With DFT-PBEsol, we obtain for trigonal Al3 Pt2 (P-3m1, trigonal) (-0.5% [0001] uniaxial strain) a ρλ figure of merit for c-axis transport of 27.19 10⁻¹⁶ Ω m², a strain energy E_s of 0.327 meV/atom and a tension-positive uniaxial stress of -1.340 GPa. Calculations on L11 PtCu (+4.5% [0001] uniaxial strain) with DFT (LDA) yield a ρλ figure of merit for c-axis transport of 11.26 10⁻¹⁶ Ω m², a strain energy E_s of 22.55 meV/atom and a tension-positive uniaxial stress of 12.00 GPa. With DFT-r2SCAN, we obtain for tetragonal Ca1 Ni2 Si2 (I4/mmm, tetragonal) a ρλ figure of merit for c-axis transport of 11.28 10⁻¹⁶ Ω m². With DFT-PBE, we obtain for B2 PdCu (Pm-3m) (-1.2% biaxial strain in the (001) plane) a ρλ figure of merit for c-axis transport of 9.614 10⁻¹⁶ Ω m², a strain energy E_s of 1.031 meV/atom and a half-trace of the in-plane stress tensor (compression negative) of -0.836 GPa. With DFT-PBEsol, we obtain for tetragonal Al1 Mo3 Ru2 (P4/mmm, tetragonal) (in the unit cell of Ta3Ru2Al) a ρλ figure of merit for c-axis transport of 41.83 10⁻¹⁶ Ω m². With DFT-r2SCAN, we obtain for L12 PdCu3 (under biaxial strain of +1.6% in the (001) plane) a ρλ figure of merit for c-axis transport of 8.071 10⁻¹⁶ Ω m², a strain energy E_s of 2.755 meV/atom and a half-trace of the in-plane stress tensor (compression negative) of 2.065 GPa. With DFT-r2SCAN, we obtain for tetragonal Ag1 Cu2 Ir1 (P4/mmm, tetragonal) a ρλ figure of merit for c-axis transport of 7.779 10⁻¹⁶ Ω m². With DFT-PBEsol, we obtain for tetragonal dihafnium silicide (I4/mcm, tetragonal) (in the unit cell of Hf2Ge) a ρλ figure of merit for c-axis transport of 10.81 10⁻¹⁶ Ω m². With DFT-PBEsol, we obtain for rock-salt TiC (Fm-3m) (-1.6% biaxial strain in the (001) plane) a ρλ figure of merit for c-axis transport of 22.79 10⁻¹⁶ Ω m², a strain energy E_s of 10.17 meV/atom and a half-trace of the in-plane stress tensor (compression negative) of -10.85 GPa. With RPBE, we obtain for CsCl-type MgPd (Pm-3m) (-1% biaxial strain in the (001) plane) a ρλ figure of merit for c-axis transport of 8.607 10⁻¹⁶ Ω m² and a half-trace of the in-plane stress tensor (compression negative) of 0.556 GPa. With DFT-r2SCAN, we obtain for trigonal Ga3 Pt2 (P-3m1, trigonal) a ρλ figure of merit for c-axis transport of 25.80 10⁻¹⁶ Ω m². With DFT-PBEsol, we obtain for Zr2Ag (I4/mmm) a ρλ figure of merit for c-axis transport of 12.30 10⁻¹⁶ Ω m². With PBE+D3, we obtain for hcp elemental magnesium (under biaxial strain of +1% in the (0001) plane) a ρλ figure of merit for c-axis transport of 9.179 10⁻¹⁶ Ω m², a strain energy E_s of 1.221 meV/atom and a half-trace of the in-plane stress tensor (compression negative) of 0.832 GPa.